First-principles data

Compound; Space group; System; Theory; Remark; Result; experiment
rhombohedral ZnSe; R3m; -; HSE06; -; computed minimum direct band gap 2.353 eV; ZnSe (F-43m): band gap 2.8 eV (0 K)
orthorhombic Pd8GaGe2; Immm; Cd-on-Pd substitution (next to 2 Ga, 2 Ge and 7 Pd), 6.25% Cd doping; r2SCAN; -; "a-axis length 3.899 Å; unit-cell parameter b 7.242 Å; cell length c 11.96 Å; average distance from the dopant site to its 11 nearest neighbors 2.860 Å; atomic volume change ΔΩ/Ω0 2.091 %"; -
hexagonal Pt2AuCu; P6_3/mmc; (11-20) facet, 5.5 Å thick; PET-MAD-S 1.6 (machine-learned potential); -; surface energy γ 1.9 J m⁻²; -
rhombohedral Ga4Al3Sb7; R3; neutral Sb-site vacancy (next to 3 Al and 1 Ga), pure-element reservoirs, 28-atom supercell; r2SCAN; -; formation energy 3.8 eV; -
chalcopyrite ZnSnAs2; I-42d; Mn-on-Sn substitution, substitution level 1/10; HSE06; -; "M_tot per cell 3 Bohr magnetons; maximum local spin moment 3.935 Bohr magnetons"; -
Ti2RuZn; P4/mmm; neutral H interstitial, 32-atom cell, from the pure elements; optB88-vdW; doubtful: it includes the strain energy of another functional's geometry; formation energy 0.3 eV; -
tetragonal Sr4In2N; I4_1/amd; Hf-on-Sr substitution (13-fold site), substitution level 1/16; PBEsol; -; N(E) within ~0.4 eV of EF 0.382 states/eV per atom; -
orthorhombic ordered BaSe0.2S0.6Te0.2; Imm2; -; MACE-MPA-0 (machine-learned potential); -; E_form -2.0 eV/atom; -